DFT results

Cu self-diffusion along the coincidence interface of Cu(111) with N-terminated TiN(111), matched at 4:3 surface cells, rotated by 30°, TiN strained by -2.4% and -2.4%; DFT-PBEsol (remark: the same calculation in r2SCAN missed its lab check; an idealized interface; may depend on the cell's width); Cu self-interstitial formation energy: 2.90 eV
a single Au adatom on Cu(100) under 1.5% of biaxial compression; transition-state theory on r²SCAN+rVV10 (remark: not checked against measurements; the prefactor is assumed, and may be tenfold off); Γ_ex per path for adatom exchange with a surface atom at 25 °C: 1.5e-06 s⁻¹; Γ_ex per path for adatom exchange with a surface atom at 100 °C: 0.0066 s⁻¹; Γ_ex per path for adatom exchange with a surface atom at 250 °C: 93 s⁻¹; Γ_ex per path for adatom exchange with a surface atom at 400 °C: 19000 s⁻¹
HfO2/SiO2 on Si0.75Ge0.25(001) pseudomorphically strained to Si, Si atom (bonded to 3 Si at 2.30 to 2.34 Å and 1 Ge at 2.37 Å; 4.1 Å from the defect's centre; 6.0 Å into the Si0.75Ge0.25 from the Si0.75Ge0.25/SiO2 interface at the channel's upper face) at C on Si's site with added H (charge -1; 3.0 Å into the Si0.75Ge0.25 from the Si0.75Ge0.25/SiO2 interface at the channel's upper face) in a stack; DFT-HSE06 (remark: one small model of the interface; the alloy is an ordered stand-in); IAO partial charge on Si in the ground state: 0.04 e
gas-phase dissociative ionization of WOCl4(py) forming pyridine⁺ and neutral WOCl4 plus 2 e⁻, py: pyridine; r²SCAN-D4//ωB97X-D3(BJ) (remark: not checked against measurements); 0 K thermochemical threshold energy: 9.79 eV